{"formula": "MgZr2Mo", "sg": "P4/mmm", "case": "+2.25% uniaxial strain along [001]", "xc": "r²SCAN", "atomic volume [A^3/atom]": 20.8}
{"formula": "NbIrGa5", "sg": "P4/mmm, No. 123", "xc": "PET-OMat-S (machine-learned potential)", "atomic volume [A^3/atom]": 16.9}